First-principles data

compound, space group, method, volume per atom [Å^3/atom]
CNTiV, P4/mmm, GFN1-xTB (tight binding), 8.8